NiUSrBaO6 (F-43m, cubic)
functional: PBEsol+U
remark: doubtful: the cell and its end members may not have kept one structure
energy of mixing from Ba2UNiO6 and Sr2UNiO6 in the Fm-3m structure: 3.891 meV/atom